First-principles data

rhombohedral graphite (carbon) (R3̄m) / GFN1-xTB (tight binding) (remark: without LO-TO splitting) / maximum zone-center phonon frequency (no LO-TO splitting): 1501 cm^-1; vs measured: C (diamond, Fd-3m): highest zone-centre phonon 1332 cm⁻¹ (single crystal, Raman)
cesium potassium mercury fluoride (CsKHgF₆) (P3m1) / HSE06 (remark: without LO-TO splitting) / maximum zone-center phonon frequency (no LO-TO splitting): 458 cm^-1
cubic strontium chloride, -4.5% biaxial strain in the (001) plane / optB88-vdW / energy relative to the unstrained structure: 31.97 meV per atom / avg. in-plane stress (+ = tension): -4.241 GPa
Cs2NaAuO (P4/mmm) / WC (remark: doubtful) / directional harmonic mean hole mass ⟨1/mh*⟩⁻¹: 1.308 mₑ
strontium gold magnesium germanide (SrAu₂MgGe) (Imm2) / r²SCAN+SOC / E_f: -0.62 eV per atom
ordered Al₀.₅In₀.₅O (I4mm), -2% uniaxial strain along [110] / LDA / mean clamped-ion dielectric constant: 4.879 / isotropically averaged refractive index n(λ → ∞): 2.209
intermetallic Ba₂SrZn (Cmm2) / WC / calculated electronic band gap: 0.00 eV
titanium zinc antimonide (Ti₂ZnSb₃) (P4̄m2) / PBEsol (remark: without LO-TO splitting) / maximum zone-center phonon frequency (no LO-TO splitting): 248 cm^-1